DFT results

transition state of the gas-phase reaction Ru(C2H5)Cp(CO)2 + SiH(OSiH3)3 → RuH(C2H5)(CO)2 + Si(OSiH3)3(cyclo[CHCHCHCHCH]), singlet path; second reactant: a molecular model of a hydride; surface modeled: silica by ωB97X-D3(BJ) → magnitude of the imaginary frequency 85 cm-1, Ru-Si distance (additional bond between the two reactants) 3.16 Å, Ru-Si Mayer bond order (additional bond between the two reactants) 0.13, total Hirshfeld charge on the first reactant's atoms 0.27 e
saddle point for the gas-phase SiH2F2 + BH3 → SiH3F + BH2F ligand-exchange reaction, S = 0 pathway by ωB97X-D3(BJ) → magnitude of the imaginary frequency 199 cm-1, Si-B distance (additional bond between the two reactants) 2.36 Å, Si-B Mayer bond order (additional bond between the two reactants) 0.20, total Hirshfeld charge on the first reactant's atoms 0.09 e
gas-phase protonolysis TS for WH(O)2Cl + H2 → WH2(O)2 + HCl, S = 0 pathway by ωB97X-D3(BJ) → magnitude of the imaginary frequency 492 cm-1, W-H distance (additional bond between the two reactants) 2.14 Å, W-H Mayer bond order (additional bond between the two reactants) 0.15, total Hirshfeld charge on the first reactant's atoms -0.05 e
TS2 for cleavage of the Sc–O bond of the Sc2O3 model cluster Sc(OH)F(H2O)-OSc(OH)2(H2O) by HF in water, 3 further explicit waters, etchant at 1 mol/L, a path on which the metal first binds the new group; at this point: Sc-O breaks by B3LYP-D4/C-PCM → magnitude of the imaginary frequency 73 cm-1
first transition state in the aqueous cleavage of the Zn-O bond of Zn(OH)(H2O)2-OZn(OH)(H2O)2 (a cluster model of an oxide of In, Ga, Zn or Sn, such as IGZO or ITO) by two HF, 3 further explicit waters, etchant at 1 mol/L, its parts already together, a path on which the metal first binds the new group; at this point: Zn-F forms by B3LYP-D4/C-PCM → magnitude of the imaginary frequency 95 cm-1, angle between the forming bond and the bond to the leaving group 84 degrees
the transition state of the gas-phase addition Mo((CH3)3CN)2Cl2 + NH3 → Mo((CH3)3CNH)((CH3)3CN)(NH2)Cl2, singlet path by ωB97X-D3(BJ) → magnitude of the imaginary frequency 1511 cm-1, Mo-H distance (additional bond between the two reactants) 2.09 Å, Mo-H Mayer bond order (additional bond between the two reactants) 0.15, total Hirshfeld charge on the first reactant's atoms 0.10 e
transition state for the insertion reaction TiBr4 + GeH2 → Ti(GeH2Br)Br3 in the gas phase, S = 0 pathway by ωB97X-D3(BJ) → magnitude of the imaginary frequency 118 cm-1, total Hirshfeld charge on the first reactant's atoms 0.17 e
the second transition state in the aqueous cleavage of the Ga-N bond of Ga(OH)2(H2O)-NHGa(OH)2(H2O) (a cluster model of GaN) by two HF, 3 further explicit waters, etchant at 1 mol/L, its parts already together, a path on which the metal first binds the new group; at this point: Ga-F forms by B3LYP-D4/C-PCM → magnitude of the imaginary frequency 108 cm-1, angle between the forming bond and the bond to the leaving group 84 degrees
transition state of the gas-phase silylation WH2Cp2 + Si2Cl6 → WH(SiCl3)Cp2 + SiHCl3, S = 0 pathway by ωB97X-D3(BJ) → magnitude of the imaginary frequency 137 cm-1, H-Si distance (additional bond between the two reactants) 1.93 Å, H-Si Mayer bond order (additional bond between the two reactants) 0.14, total Hirshfeld charge on the first reactant's atoms 0.69 e
gas-phase protonolysis TS for Ru(OH)Cl3 + H2O → Ru(OH)2Cl2 + HCl, S = 0 pathway by ωB97X-D3(BJ) → magnitude of the imaginary frequency 1075 cm-1, total Hirshfeld charge on the first reactant's atoms -0.13 e
transition state of the gas-phase protolysis WH2Cp2 + CH3C(O)OH → WH(CH3C(O)O)Cp2 + H2, S = 0 pathway by ωB97X-D3(BJ) → magnitude of the imaginary frequency 531 cm-1, W-H distance (additional bond between the two reactants) 2.41 Å, W-H Mayer bond order (additional bond between the two reactants) 0.16, total Hirshfeld charge on the first reactant's atoms 0.53 e
transition state of the gas-phase abstraction Cu(P(CH3)3)Cp + OH → Cu(P(CH2)(CH3)2)Cp + H2O, via the spin-doublet route by ωB97X-D3(BJ) → magnitude of the imaginary frequency 252 cm-1, Cu-O distance (additional bond between the two reactants) 2.20 Å, Cu-O Mayer bond order (additional bond between the two reactants) 0.31, total Hirshfeld charge on the first reactant's atoms 0.11 e, net spin population on the first reactant's atoms 0.96